[transition-state theory on r²SCAN+rVV10] α-cristobalite SiO2(101) slab with 4.9 single Si–OH groups per square nanometer of surface, reaction O-Sn(NMe2)3* + H2S → O-Sn(NMe2)2(SH)* + HNMe2 (co-reactant's ligand exchange; following O-H* + Sn(NMe2)4 → O-Sn(NMe2)3* + HNMe2; the grafted Sn is bonded to one O of the surface), 1.63 nm² cell (remark: this method missed its lab check on barriers): log10 of the rate of crossing the barrier in s⁻¹ (from the gas at 1 Torr, per free site, 100 °C) = 5.0, log10 of the rate of crossing the barrier in s⁻¹ (from the gas at 1 Torr, per free site, 200 °C) = 4.2, log10 of the rate of crossing the barrier in s⁻¹ (from the gas at 1 Torr, per free site, 300 °C) = 3.7, log10 of the rate of crossing the barrier in s⁻¹ (from the gas at 1 Torr, per free site, 400 °C) = 3.4, log10 of the rate constant of crossing the barrier in s⁻¹ (from an intermediate, 100 °C) = 9.3, log10 of the rate constant of crossing the barrier in s⁻¹ (from an intermediate, 200 °C) = 10.0
[transition-state theory on rev-vdW-DF2//r²SCAN+rVV10] Ge(111), with one H on each top Ge atom, etch step (*Ge)3Ge(CH3) + HCl(g) → (*Ge)2GeCl(CH3) + *GeH (HCl breaking the Ge-Ge back bond), 1.25 nm² cell (remark: r2SCAN+rVV10 missed its lab check on barriers; a lower path may exist): log10 of the rate of crossing the barrier in s⁻¹ (from the gas at 1 Torr, per free site, 25 °C) = -22.2, log10 of the rate of crossing the barrier in s⁻¹ (from the gas at 1 Torr, per free site, 250 °C) = -11.5, log10 of the rate of crossing the barrier in s⁻¹ (from the gas at 1 Torr, per free site, 600 °C) = -5.7, log10 of the rate constant of crossing the barrier in s⁻¹ (from the adsorbed state, 25 °C) = -15.5